Computed values

| Crystal | Symmetry | System | Functional | Isomer shift against CaSnO3 or SnO2 (Sn) [mm/s] | Quadrupole splitting (Sn) [mm/s] | Field gradient Vzz (Sn) [×10²¹ V/m²] | Field gradient's asymmetry (Sn) |
|---|---|---|---|---|---|---|---|
| Ti₁₀Sn₃Bi₃ | P6̄2m | 119Sn Mössbauer effect | r2SCAN | 1.71 | -1.23 | 13.7 | 0.71 |